crystal  space group  case  theory  remark  result
Ag2AuPdSi6  P2, no. 3  -  PBEsol  -  calculated band gap 0.00 eV
Mg2GeS4  P-3m1, no. 164  -  MACE-MPA-0 (machine-learned potential)  -  formation energy -0.96 eV/atom
Bi4AgPd3Sr2  P-4m2, no. 115  -  mBEEF  -  formation energy -0.66 eV/atom
Al3Cu3PtCo  P4mm, no. 99  in the CoPtNi3Al3 lattice  PBEsol  -  magnetic moment 0.04 μB/atom
Zr3RhFe2Al3  P-62m  -  HSE06  -  volume 16.0 Å³/atom
AlIn2MnO6  R3, no. 146  -  PBEsol  -  volume 10.7 Å³/atom
AuPd3  Cmmm  at 6 GPa  r2SCAN  -  longest distance from Au to its first shell of neighbours 2.775 Å; change in volume -3.080 %
chalcostibite CuSbS2  -  -  PBEsol  -  electron effective mass 0.73 m_e
ordered Sr0.5Ca0.5O  P-3m1, no. 164  -  MACE-MPA-0 (machine-learned potential)  -  bulk modulus 94 GPa
AlIr6Zn5  Immm, no. 71  uniaxial strain ∥ [100]: +2%, transverse dimensions constant  HSE06  -  calculated band gap 0.00 eV
Cu4AgNb  F-43m, no. 216  -  HSE06  -  formation energy 0.17 eV/atom
PtRu  Pmma, no. 51  in the FePt lattice  PBEsol  -  mean distance to the nearest neighbour 2.624 Å; mean distance from the Ru site to its 12 nearest neighbours 2.657 Å
Sc3LaAs4Se4  Pm, no. 6  -  HSE06  -  shortest distance from Se to its first shell of neighbours 2.762 Å; longest distance from Se to its first shell of neighbours 3.295 Å
Ni8Zr  I4/mmm, no. 139  -  PET-OMat-S (machine-learned potential)  -  formation energy -0.16 eV/atom
RuRbCs2F6  I4/m, no. 87  -  HSE06  doubtful: it includes the strain energy of another functional's geometry  formation energy -2.55 eV/atom
LiSc2Mg2  I4/mmm, no. 139  -  r2SCAN  -  lattice constant a 3.460 Å; lattice constant c 18.61 Å; density 2.169 g/cm³; mean distance to the nearest neighbour 3.005 Å; shortest distance from Sc to its first shell of neighbours 2.971 Å; longest distance from Sc to its first shell of neighbours 3.460 Å